Computed values

| Crystal | Space group | Theory | Result |
|---|---|---|---|
| Ti7PdSi8 | Pm | GGA-PBEsol | average distance from the Pd site to its 6 nearest neighbors 2.569 angstrom |
| PbMoCSn | Pmm2 | r²SCAN | near-Fermi-level density of states (DOS, window half-width ≈ 0.2 eV) 0.538 states/eV per atom; average electron speed at the Fermi level 4.055 10⁵ m/s |